First-principles data

According to PET-MAD-S 1.6 (machine-learned potential), ordered CaCd0.5Zn0.5Se2 (R3m) has a ΔH_f of -1.33 eV atom⁻¹. At the rMS-RPBEl level, AlAuOSe (Cmme) (remark: doubtful: it includes the strain energy of another functional's geometry) shows a ΔH_f of -0.85 eV atom⁻¹. According to RPA@r2SCAN, K2ZrH6 (P-62m) has a ΔH_f of -0.38 eV atom⁻¹. At the HSE06 hybrid DFT level, NbRu2Mo3 (Amm2) shows a ΔH_f of -0.03 eV atom⁻¹. According to r2SCAN meta-GGA, orthorhombic perovskite CdSnO3 has a ΔH_f of -1.64 eV atom⁻¹. According to r2SCAN meta-GGA, RhNi7 (Fm-3m) has a ΔH_f of 0.01 eV atom⁻¹. At the MACE-MPA-0 (machine-learned potential) level, RhNi2Ag3 (P4/mmm) shows a ΔH_f of 0.30 eV atom⁻¹. According to PET-MAD-S 1.6 (machine-learned potential), Ba3SrAsSbBr2 (Pm) has a ΔH_f of -1.90 eV atom⁻¹. According to PET-OMAD-S (machine-learned potential), ordered In0.8Al0.2P (Imm2) has a ΔH_f of -0.27 eV atom⁻¹. According to MS-B86bl, RbKSe (P42/mmc) has a ΔH_f of -1.09 eV atom⁻¹. According to HSE06 hybrid DFT, MgZrRu4 (F-43m) has a ΔH_f of -0.17 eV atom⁻¹. According to r2SCAN meta-GGA, ordered Al2Te0.5S2.5 (P1) has a ΔH_f of -1.11 eV atom⁻¹. According to PET-OMAD-S (machine-learned potential), InAlBAs3 (Pmn21) has a ΔH_f of -0.06 eV atom⁻¹. According to revTPSS, Hf3MnO (Pm-3m) has a ΔH_f of -0.98 eV atom⁻¹. At the r2SCAN meta-GGA level, LaRuCoB2 (I-4m2) shows a ΔH_f of -0.49 eV atom⁻¹. At the PET-OMAD-S (machine-learned potential) level, SrLuCuS3 (Cmcm) shows a ΔH_f of -1.66 eV atom⁻¹.